r2SCAN meta-GGA predicts that Al4Nb3O13F (space group P3) has a density of 4.78 g/cm³, an energy above competing phases of 25 meV/atom and a cohesive energy of 6.54 eV/atom.

r2SCAN+rVV10 gives monoclinic Cu3SnO4 (space group C2/m) a density of 6.25 g/cm³, an energy above competing phases of 63 meV/atom and a cohesive energy of 4.48 eV/atom.